First-principles data

DFT-HSE06 run on monoclinic Ga2O3, gadolinium atom occupying a gallium lattice site (Gd(Ga)), Ga_oct site, q = 0 finished: interatomic separation r(Gd-O) for the 3 O atoms closest to Gd = 2.16 Å, force constant k of the Gd–O stretch (3 nearest O atoms) = 9.3 eV/Å², d(Gd–O) for the 4th nearest O atom = 2.28 Å, spring constant along the line from gadolinium to the 4th closest oxygen atom = 4.7 eV/Å², distance from Gd to each of its 5th through 6th closest O neighbors = 2.31 Å, Gd–O stretching force constant for the 5th to 6th nearest O atoms = 3.6 eV/Å²